1. amorphous InGaZnO₄ quenched at 270 K/ps, Ga atom (bonded to 4 O; 3.82 Å from the defect) at interstitial H (charge +1; as a hydroxyl; nearest metals Zn at 2.5 Å, Zn at 2.5 Å, In at 2.7 Å, Ga at 3.0 Å and Ga at 3.0 Å): HSE06 on r2SCAN geometries (remark: such values missed their lab check; a learned potential made the glass) quadrupole interaction constant C_Q of the ⁷¹Ga nucleus 8.4 MHz
2. [Zr(HPO₄)(H₂PO₄)(OH)(H₂O)₅](aq), dodecahedral, singlet, ligand bound by 2 phosphoryl O, protonated at phosphoryl O ×3; ligand, in any protonation state: phosphate: ωB97M-V/SMD//B3LYP-D4 with 12 explicit outer waters combined IAO charge of all outer-sphere H2O molecules 0.21 e
3. 4H-carborundum (space group P6₃mc, hexagonal), vacancy–boron complex (V(C)–B(Si)), 4H polytype, charge 0, spin 1/2, on the hexagonal site of C and the quasi-cubic site of Si, about Cs symmetry, nucleus: C with 4 Si at 1.88 Å, 1.88 Å from the atom with the most spin, mean of 2 alike: r2SCAN on HSE06 geometries spin-up minus spin-down electron count in the atom's Voronoi cell 0.034 electrons
4. the reaction ZnF2* → ZnF* + F* on W(110): r2SCAN+rVV10//rev-vdW-DF2 (remark: the same calculation in rev-vdW-DF2 missed its lab check; no saddle, as the path falls straight to the products; the top lies below the separated reactants or products) highest energy on the proposed pathway, relative to the vapour-phase reactant -3.01 eV
5. initially bare Si0.5Ge0.5(100), with buckled dimers (p(2×2)), after adsorbing 13.1 Br per nm², removal of one surface atom as GeBr3(g), A = 1.23 nm² per surface cell: r2SCAN+rVV10 (remark: not checked against measurements; a rebuilt layer, which a real surface needn't reach; an upper bound; one random arrangement of the alloy) E_removal (easiest site found, any ligands from the surface) 2.10 eV
6. rhodium monosilicide (space group Pnma, orthorhombic), migration of the boron interstitial, highest saddle point on the [100] migration path, B adjacent to 2 Rh and 2 Si: r2SCAN lower local-mode energy ħω_⊥ of boron transverse to the path (frozen host) 77 meV, higher vibrational energy ħω of B perpendicular to the migration path (host atoms fixed) 99 meV
7. the gas-phase dissociation PH(tBu)⁺ (rearranged) → P(tBu)⁺ (rearranged) + H: ωB97M-V//ωB97X-D3(BJ) (remark: not checked against measurements) ΔE of dissociation at 0 K 3.58 eV
8. zinc monoxide, zinc–nitrogen complex (Znᵢ–N(O)), in the q = +1 charge state: r2SCAN (remark: such values missed their lab check) initial-state O 1s core-level shift (CLS, binding-energy scale) from the perfect lattice for one atom in the shell 2.5 Å from the defect center, ranked 3rd of the shell's 3 site classes by decreasing value 0.37 eV, O 1s BE shift vs. defect-free bulk in the initial-state approximation (single atom 2.5 Å from the defect centre, 2nd highest in value of 3 environments at this distance) 0.61 eV, oxygen 1s initial-state core-level shift (CLS) in binding energy with respect to the pristine crystal, for the one atom with the highest value among 3 inequivalent types 2.5 Å from the center of the defect 0.71 eV, initial-state O 1s core-level shift ΔE_B with respect to the perfect crystal for the atom at 2.8 Å from the defect centre 0.46 eV, initial-state O 1s core-level shift ΔE_B with respect to the perfect crystal for the atom at 3.3 Å from the defect centre 0.78 eV, initial-state O 1s core-level shift ΔE_B with respect to the perfect crystal for the atom at 3.6 Å from the defect centre 0.60 eV
9. BCl3 adsorbed on Si(111), with one H on each top Si atom, coverage 0.87 per nm², intact: r2SCAN+rVV10 net Bader charge of the adsorbate -0.01 e, change in vacuum level on adsorption -0.04 eV
10. gallium monoarsenide, substitutional platinum impurity at the gallium site, in the q = -1 charge state: HSE06 (remark: rough, as its electronic state depends on the k-points) platinum–arsenic distance for the 4 closest arsenic neighbors 2.42 Å
11. interstitial H in amorphous In-Ga-Zn oxide (In:Ga:Zn = 4:1:1), charge -1, as a hydroxyl whose O is bonded to Ga at 1.90 Å, Zn at 2.10 Å, with the next O 1.87 Å from H: r2SCAN (remark: a learned potential made the glass; this method's wavenumbers just missed their lab check) ν_O-H (harmonic) 3445 cm⁻¹, length of the O–H bond 0.977 Å, Bader charge of the hydrogen atom 0.57 e
12. organosilica glass (SiCOH) with Si:CH3 = 3:1 (model composition Si₃₀C₁₀O₅₅H₃₀), reaction Si-CH3 + H2 → Si-H + CH4 of one molecule with one Si-CH3 bond, 3 typical bonds, averaged: PBE0-D3(BJ) on r2SCAN+rVV10 geometries (remark: barely checked against measurements; the glass is a bond-switching model; probably about 0.2 eV too low, to judge by coupled cluster on molecules) relative TS energy ΔE_TS (w.r.t. the gas-phase reactant and guest-free glass) 2.94 eV, activation barrier ΔE‡ referenced to the molecule's most stable precursor state at the bond 3.01 eV
13. the gas-phase protolysis WF6 + HI → WF5I + HF: ωB97M-V//ωB97X-D3(BJ) (remark: this method missed its lab check on activation energies; part of the path wasn't followed, so the barrier may be higher) enthalpy of activation at 298 K (singlet pathway, from separated reactants) 128.9 kJ/mol
14. Ru(0001), with a full layer of H in fcc hollows, C atom (in C6H19N2Si, which has no bond to the surface; bonded to 3 H and Si; C-Si 1.87 Å) of reacted SiMe2(NMe2)2 (turned into C6H19N2Si (with H from the slab, with no bond to the surface)), coverage 0.99 per nm²: r2SCAN+rVV10 (remark: other products may be lower) C–H bond length 1.09 Å, z coordinate relative to the highest non-hydrogen atom of the slab without adsorbate 6.2 Å
15. P42/nmc-phase Hf₀.₅Zr₀.₅O₂ with 6.25% Gd and 6.25% Sc cation substitution, compensated by vacancies on 3.12% of the O sites, relaxed lattice parameters and positions (zero stress), one Hf₁₄Zr₁₄Gd₂Sc₂O₆₂ SQS, no configurational averaging: r2SCAN+rVV10 (remark: not checked against measurements; the tetragonal cell is distorted, and is tetragonal only on average) orientationally averaged ε_∞ 4.84
16. interstitial O at the coincidence interface of tetragonal WSi2(110) with Si-terminated 3C-SiC(111), one solute atom per 0.71 nm², matched at 4:9 surface cells, rotated by 0.2°, SiC strained by -1.7% and -2.5%: r2SCAN (remark: this method missed its lab check; an idealized interface, with no sites tried inside the SiC; includes a transfer of charge that parted faces wouldn't have) free-surface minus interface segregation energy per solute atom (Rice-Wang, negative = embrittling), with the solute on the SiC fracture surface -0.77 eV, solute effect on work of separation, ΔW_sep per unit area, solute on the SiC cleavage surface -0.17 J/m^2
17. gaseous W(CO)5(N2)⁺, doublet, cation of: pentacarbonyl(dinitrogen)tungsten: ωB97X-D3(BJ) zero-point energy 1.321 eV
18. NH₂/NH-terminated amorphous Si₃N₄ (4.3 NH₂/nm², 4.3 NH/nm²), reaction Ru(dmbd)(CO)3 → Ru(dmbd)(CO)2* + CO (Ru(dmbd)(CO)3 = tricarbonyl(2,3-dimethylbutadiene)ruthenium) at a full inhibitor layer of acetic acid (bound by AcOH + NH2* → C2H3O2* + NH3; 4.3 per nm²), less one molecule per cell,, 1.16 nm² supercell, gas pressure 10 Pa: transition-state theory on rev-vdW-DF2//r2SCAN+rVV10 (remark: not checked against measurements; an unconfirmed saddle; its edge-sharing tetrahedra may be unusually reactive; one patch of a glass that a learned potential made; the separated products may be too high; the slab has a lower form; with estimated vibrations) log10(net TOF / s⁻¹) at 150 °C, without competing reactions -17.8, log10(net TOF / s⁻¹) at 250 °C, without competing reactions -14.5, log10(net TOF / s⁻¹) at 350 °C, without competing reactions -12.2
19. amorphous SiO2 with 4.1 OH per nm², reaction O-H* + Mo(NtBu)2(NMe2)2 → O-Mo(NtBu)(NHtBu)(NMe2)2* (Mo(NtBu)2(NMe2)2 = bis(tert-butylimido)bis(dimethylamido)molybdenum), 1.45 nm² cell, gas at 10 Pa: transition-state theory on ωB97M-V//r2SCAN+rVV10 (remark: r2SCAN+rVV10 missed its lab check on sticking probabilities; a lower path may exist; one patch of a glass that a learned potential made; the adsorbed and transition states count from slightly different forms of the surface; the reference surface relaxed to a lower form; the slab has a lower form; with estimated vibrations) decadic logarithm of the rate coefficient in s⁻¹ for reaction out of the adsorbed state at 250 °C 7.8
20. porous low-k organosilicate glass (SiCOH) with two methyl groups per three Si atoms (simulated as Si₂₇C₁₈O₄₅H₅₄), reaction Si-O + HBr → Si-Br + H-O of one molecule with one Si-O bond, in the pre-reactive complex for attack at Si in 4-fold O coordination, at a typical 1.61 Å bond to a leaving O that links 2 Si at an angle of 143°: r2SCAN+rVV10 (remark: the glass is a bond-switching model) q_Bader(attacked Si) 3.27 e, net Bader charge on the departing O -1.64 e, net Bader charge on the reacting molecule's Br -0.23 e, atoms-in-molecules (AIM) net charge of the transferred hydrogen 0.23 e
21. gas-phase reaction HfCpCl3 + Si(OCH3)(OSiH3)3 → Hf(OSi(OSiH3)3)CpCl2 + CH3Cl, second reactant: a molecular model of a methoxy group; surface modeled: silica: PBE0-D3(BJ)//ωB97X-D3(BJ) (remark: not checked against measurements) enthalpy of activation at 298 K (singlet pathway, from separated reactants) 180.4 kJ/mol
22. bare (110) face of molybdenum, reaction MoCl5 → MoCl4* + Cl* at a full inhibitor layer of pyridine (bound by pyridine → C5H4N* + ½ H2; 4.6 per nm²), less one molecule per cell,, slab cell with a surface area of 1.54 nm²: optB88-vdW//r2SCAN+rVV10 (remark: not checked against measurements) reaction energy before product desorption, relative to the separated reactants -2.65 eV
23. clean NiAl(110) surface, Cl atom (bonded to B) of intact adsorbed BCl3, 1.08 nm⁻² coverage: r2SCAN ΔSCF on r2SCAN+rVV10 geometries (remark: not checked against measurements) Cl 2p3/2 BE shift (after adding the work function of the surface without adsorbates, reference: Cl attached to B in BCl₃ vapor) -3.26 eV, Cl 2p3/2 initial-state shift vs. B-bound Cl in BCl₃(g), adsorbate-free surface work function added -0.79 eV, screening term in ΔE_B(Cl 2p3/2) relative to B-bound Cl in BCl₃(g), with the adsorbate-free work function φ added to the Fermi-referenced E_B -2.47 eV
24. an isolated pair of neutral O and Cu atoms, lowest electronic state found: scalar-relativistic r2SCAN HOMO energy at 0.9 Å -5.64 eV, HOMO energy at 1 Å -5.61 eV, HOMO energy at 1.1 Å -6.17 eV, HOMO energy at 1.2 Å -6.04 eV, HOMO energy at 1.3 Å -5.92 eV, HOMO energy at 1.4 Å -5.82 eV